According to DD-PBE0 on HSE06 geometries, a substitutional platinum impurity at the gallium site (Pt(Ga)) in Ga1 N1 (charge -1, spin 1, about C3v symmetry, nucleus: N with 4 Ga at 1.93 to 1.96 Å, 4.96 Å from the atom with the most spin, mean of 6 alike) has a ¹⁴N isotropic hyperfine coupling constant of 2.04 MHz, an axial part b of the ¹⁴N hyperfine interaction (A∥ = a_iso + 2b) of 0.27 MHz, a ¹⁴N nuclear quadrupole coupling constant of -0.15 MHz and a net spin within the atom's Voronoi cell of 0.010 electrons.
According to DD-PBE0 on HSE06 geometries, a lithium–vacancy defect pair (Li(Al)–V(N)) in Al1 N1 (charge -2, spin 1/2, about Cs symmetry, nucleus: N with 4 Al at 1.88 to 1.90 Å, 1.9 Å from the atom with the most spin) has a ¹⁴N isotropic hyperfine coupling constant of 17.4 MHz, an axial part b of the ¹⁴N hyperfine interaction (A∥ = a_iso + 2b) of 1.51 MHz and a net spin within the atom's Voronoi cell of 0.034 electrons.
According to DD-PBE0 on HSE06 geometries, O on N's site next to a vacancy of B in h-BN (P63/mmc) (at the measured lattice, charge -1, spin 1/2, about C2v symmetry, nucleus: N with 3 B at 1.44 to 1.49 Å, 2.47 Å from the atom with the most spin, mean of 2 alike) has a ¹⁴N isotropic hyperfine coupling constant of 8.31 MHz, an axial part b of the ¹⁴N hyperfine interaction (A∥ = a_iso + 2b) of 1.30 MHz, a ¹⁴N nuclear quadrupole coupling constant of -0.15 MHz and a net spin within the atom's Voronoi cell of 0.020 electrons.
According to DD-PBE0 on HSE06 geometries, a nitrogen–vacancy defect pair (N(P)–V(Ga)) in Ga1 P1 (charge -2, spin 1/2, about C1 symmetry, nucleus: N with 3 Ga at 1.91 Å, part of the defect, 4.11 Å from the atom with the most spin) has a ¹⁴N isotropic hyperfine coupling constant of -0.10 MHz, an axial part b of the ¹⁴N hyperfine interaction (A∥ = a_iso + 2b) of 0.15 MHz, a ¹⁴N nuclear quadrupole coupling constant of -3.46 MHz and a net spin within the atom's Voronoi cell of 0.003 electrons.
According to r²SCAN on HSE06 geometries, a silver interstitial defect (Agᵢ) in β-Si₃N₄ (charge 0, spin 1/2, about C3h symmetry, nucleus: N with 3 Si at 1.74 to 1.75 Å, 2.86 Å from the atom with the most spin, mean of 6 alike) (remark: in a test radical the isotropic part was over 25% off the all-electron value) has a ¹⁴N isotropic hyperfine coupling constant of 9.58 MHz and an axial part b of the ¹⁴N hyperfine interaction (A∥ = a_iso + 2b) of 1.30 MHz.
At the DD-PBE0 on HSE06 geometries level, a substitutional nickel impurity at the silicon site (Ni(Si)) in sinoite (Si₂N₂O) (charge -2, spin 1, about C1 symmetry, nucleus: N with 2 Si at 1.65 Å and 1 Ni at 1.95 Å, 1.95 Å from the atom with the most spin, mean of 2 alike) shows a ¹⁴N isotropic hyperfine coupling constant of 10.7 MHz, an axial part b of the ¹⁴N hyperfine interaction (A∥ = a_iso + 2b) of 1.48 MHz, a ¹⁴N nuclear quadrupole coupling constant of -1.45 MHz and a net spin within the atom's Voronoi cell of 0.049 electrons.
According to DD-PBE0 on HSE06 geometries, a nitrogen–nitrogen defect pair (N(O)–N(O)) in O4 Si1 Zr1 (I4₁/amd, #141) (charge -1, spin 1/2, about C1 symmetry, nucleus: N with 1 Si at 1.71 Å and 2 Zr at 2.16 to 2.26 Å, part of the defect and with the most spin) (remark: this charge is never the stable one) has a ¹⁴N isotropic hyperfine coupling constant of 22.1 MHz, an axial part b of the ¹⁴N hyperfine interaction (A∥ = a_iso + 2b) of 35.7 MHz, a ¹⁴N nuclear quadrupole coupling constant of 5.51 MHz and a net spin within the atom's Voronoi cell of 0.788 electrons.
At the r²SCAN on HSE06 geometries level, a nitrogen–scandium defect pair (N(O)–Sc(Zr)) in m-ZrO₂ (charge +1, spin 1/2, on the O site with 3 Zr at a mean 2.09 Å, about C1 symmetry, nucleus: N with 1 O at 1.38 Å, 1 Sc at 2.13 Å and 1 Zr at 2.25 Å, part of the defect and with the most spin) (remark: in a test radical the isotropic part was over 25% off the all-electron value) shows a ¹⁴N isotropic hyperfine coupling constant of 56.9 MHz and an axial part b of the ¹⁴N hyperfine interaction (A∥ = a_iso + 2b) of 40.3 MHz.
According to r²SCAN on HSE06 geometries, a nitrogen–nitrogen defect pair (N(O)–N(O)) in rutile SnO₂ (P4₂/mnm, #136) (charge -1, spin 1/2, about Cs symmetry, nucleus: N with 3 Sn at 2.01 to 2.02 Å, part of the defect, 3.32 Å from the atom with the most spin) (remark: in a test radical the isotropic part was over 25% off the all-electron value) has a ¹⁴N isotropic hyperfine coupling constant of 6.26 MHz and an axial part b of the ¹⁴N hyperfine interaction (A∥ = a_iso + 2b) of 4.46 MHz.